Within GGA-PBEsol, NaKS₂O₅ (No. 11) is found to have an average nearest-neighbor distance around Na (CN = 7) of 2.683 Å.